First-principles data

B2CsO6Ta [No. 31], O vacancy (VO), site 2a at 0 0.04 0.38, in the growth that favours it most by r²SCAN with HSE06 band edges (remark: further charges may be stable) => formation energy with Fermi level at valence band top (charge +2) -6.14 eV, formation energy with Fermi level at valence band top (charge +1) -2.22 eV